{"formula": "Mg3(BO3)2", "sg": "Pnnm", "case": "interstitial O, in the growth that favours it most", "xc": "r²SCAN with HSE06 band edges", "formation energy with Fermi level in mid gap [eV]": 2.98}
{"formula": "orthorhombic SrLaAgSe2S", "sg": "Cmcm", "case": "selenium vacancy, at the chemical potential limit most favorable to the defect", "xc": "r²SCAN+rVV10 with HSE06 band edges", "remark": "further charges may be stable", "formation energy with Fermi level in mid gap [eV]": 2.93}
{"formula": "orthorhombic VNiP", "sg": "Pnma", "case": "(001) face, outermost layer V, subsurface P", "xc": "DFT-r2SCAN", "surface energy [J/m2]": 2.1}
{"formula": "CaAl2Si2-type BaMg2As2", "case": "(0001) face, outermost layer a half layer of Ba, subsurface As", "xc": "r²SCAN+rVV10", "remark": "The ionisation energy lies outside the usual range, so it may be wrong", "empty surface states below conduction bottom [eV]": 0.71, "tensile surface stress averaged over directions [N/m]": 0.0}